[DD-PBE0 on HSE06 geometries] diamond cubic elemental silicon, substitutional nitrogen impurity, charge 0, spin 1/2, about C3v symmetry, nucleus: Si with 4 Si at 2.32 to 2.35 Å, 2.32 Å from the atom with the most spin, mean of 3 alike (remark: the isotropic part lacks core polarization): Si-29 contact hyperfine constant = 7.95 MHz, ²⁹Si anisotropic hyperfine parameter b (with A∥ = a + 2b) = -1.38 MHz
[HSE06] beta-trisilicon tetranitride, pair made of a missing nitrogen atom and hydrogen at an interstitial site, charge +1, spin 1/2, on the N site with 3 Si at a mean 1.73 Å, about Cs symmetry, nucleus: Si with 3 N at 1.69 to 1.71 Å, 3.1 Å from the atom with the most spin (remark: this charge is never the stable one; the isotropic part lacks core polarization): Si-29 contact hyperfine constant = -215 MHz, ²⁹Si anisotropic hyperfine parameter b (with A∥ = a + 2b) = -19.4 MHz
[DD-PBE0 on HSE06 geometries] 4H-carborundum in No. 186, titanium at an interstitial site, 4H polytype, charge +1, spin 3/2, about C3v symmetry, nucleus: Si with 4 C at 1.79 to 1.98 Å and 1 Ti at 2.22 Å, 2.22 Å from the atom with the most spin, mean of 3 alike (remark: the isotropic part lacks core polarization): Si-29 contact hyperfine constant = -4.46 MHz, ²⁹Si anisotropic hyperfine parameter b (with A∥ = a + 2b) = -2.24 MHz